We ran rev-vdW-DF2 on the reaction Rh(C2H4)(Cp)* → Rh(C2H4)* + (Cp)* on Si-terminated MnP-type RhSi(011) (axes b < a < c) (remark: the barrier may be far too high, as the path may not begin at the reactant's lowest pose; DFT didn't follow the whole path) and found that its d_TS(Rh-C), breaking bond is 2.27 Å, its magnitude of the imaginary frequency at the transition state in the rigid-slab approximation is 59 cm^-1, its Q_ads^TS (Bader, net) is -0.81 e and its zero-point energy correction to the forward activation energy is -0.05 eV.
When gaseous CH3NHCNCH3 is calculated with ωB97M-V//ωB97X-D3(BJ) (remark: not checked against measurements), the adiabatic ionization potential is 5.65 eV.
We ran HSE06 hybrid DFT on AuGa2 (Fm-3m) (r2SCAN structure) and found that its product of bulk resistivity and electron mean free path, ρ₀λ, for constant mean free path is 10.5 ×10⁻¹⁶ Ω m².
We ran ωB97M-V//ωB97X-D3(BJ) on the gas-phase DEA pathway from Mg(NCO)2 to the fragment anion NCO⁻ and its neutral counterpart Mg(NCO) (remark: not checked against measurements) and found that its 0 K thermochemical threshold energy is 1.30 eV.